We ran DFT-PBEsol on orthorhombic Li2AgCl3 (Immm) (ε_biax = +2.4% in the (100) plane, all other strains zero) and found that its E_strained − E_unstrained is 5.361 meV/atom and its average in-plane stress (tensile positive) is 2.064 GPa.